Computed values

Q: What does r2SCAN+rVV10 with HSE06 band edges give for a substitutional magnesium impurity at the terbium site in DyTb₂Cs₃S₆ in C2/m, no. 12 (remark: 4f levels left out)?
A: The transition level ε(+1/0) measured from the VBM is 0.54 eV, the transition level ε(+1/0) measured down from the CBM is 2.45 eV, the transition level ε(0/−1) measured from the VBM is 0.64 eV and the transition level ε(0/−1) measured down from the CBM is 2.35 eV.

Q: What does r2SCAN with HSE06 band edges give for a native silicon interstitial in bridgmanite (magnesium metasilicate) in Pnma, no. 62 (at the chemical potential limit most favorable to the defect) (remark: further charges may be stable)?
A: The defect formation enthalpy with the Fermi energy at midgap is 6.52 eV.

Task: estimate the r2SCAN meta-GGA result for the (001) surface of BaBi2F8 in C2/m (ending in half a plane of BaF2 over F).
Answer: directionally averaged tensile surface stress -0.1 N/m

Task: estimate the r2SCAN+rVV10 with HSE06 band edges result for a substitutional fluorine impurity at the tellurium site in ZnCu₂GeTe₃S in Cm, no. 8 (Wyck. 2a, frac. coords. 0.61 0 0.2, most defect-favoring growth limit).
Answer: formation energy (charge +1, Fermi level at VBM) 1.30 eV and formation energy (charge -1, Fermi level at VBM) 1.74 eV

Q: What does r2SCAN meta-GGA give for CrN in Cmcm?
A: The magnetic moment is 0.00 μ_B/atom.

Q: What does r2SCAN meta-GGA give for N migration by the interstitial mechanism in ZnSe (zinc-blende, charge 0, unpaired electrons: 1) (remark: this method missed its lab check)?
A: The E_mig for diffusion in three dimensions is 1.25 eV.

Q: What does r2SCAN meta-GGA give for the (001) surface plane of Mn₄CoO₈ in C2/m, no. 12 (outermost layer half a layer of Mn, subsurface 4 O)?
A: The work function is 3.79 eV.

Task: estimate the r2SCAN meta-GGA result for an oxygen–boron defect pair (Oᵢ–B_Si) in beta-silicon nitride (remark: B_Si–O_i can rearrange into a lower defect).
Answer: complex binding energy ((B_Si-Oᵢ)′ formed from B_Si′ + Oᵢ×, positive means attraction) 0.66 eV

Q: What does r2SCAN meta-GGA give for the (110) surface plane of In₂Y₆N in Fm3̄m, no. 225 (outermost layer 2 Y, subsurface Y₂In₂N)?
A: The surface formation energy is 1.20 J/m^2.

Task: estimate the r2SCAN on a learned potential's paths result for fluorine diffusion via vacancies in Ba₄MgC₄N₈F₂ in P2₁/c, no. 14 (ion charge: -1, path: the easiest).
Answer: diffusion energy barrier 1.95 eV

Q: What does r2SCAN+rVV10 with HSE06 band edges give for a tellurium vacancy in CaBa₂Te₃ in P3̄m1, no. 164 (Wyckoff 2d, x = 1/3, y = 2/3, z = 0.86) (remark: further charges may be stable)?
A: The emission FWHM at room temperature for electron capture in charge state +2 is 0.32 eV.

Q: What does r2SCAN+rVV10 give for the (101̄0) surface plane of Rb₂Se₂ in P6̄2m, no. 189 (outermost layer Rb, subsurface 2 Se, Rb and Rb₂Se₂)?
A: The surface formation energy is 0.38 J/m^2.